Calculated properties

* GST(0001) (P-3m1) grown on dysprosium chloride (010) (Cmcm): r2SCAN+rVV10 with HSE06 band edges (remark: 4f levels left out) barrier height for holes going from Ge2Sb2Te5 to DyCl3 3.67 eV, barrier height for electrons going from DyCl3 to Ge2Sb2Te5 -0.78 eV